DFT results

A neutral Mn monovacancy in a sheet of CrMnSe4 (chromium manganese selenide) (periodic cell with 36 atoms) was studied in HSE, where its net spin magnetic moment per cell equals 24.94 μ_B and its maximum spin magnetic moment on a single atom equals 3.598 μ_B.
Within LDA, a neutral Ag interstitial in Ag11CuSn3Sb (Pmm2) (32-atom cell) is found to have an average DOS within approximately ±0.4 eV of the Fermi level of 0.254 states/eV per atom.
Within GGA-PBEsol, the (10-10) facet of AuCoS2 (gold cobalt sulfide) (R-3m) (t_film = 3.8 Å) is found to have a ⟨dNN⟩ of 2.157 Å, a vertical distance between the film's topmost and bottommost nuclei of 4.161 Å and a shortest nearest-neighbor distance of 2.056 Å.
Within r²SCAN, RbNaCdSe2 (rubidium sodium cadmium selenide) (Cccm) is found to have a bulk modulus B of 19 GPa.